DFT results

Sc3Al3SiN5 (space group Cm), far pair
functional: DFT-HSE06
remark: doubtful: it includes the strain energy of another functional's geometry
interaction energy of the pair (negative for attraction): -2.006 eV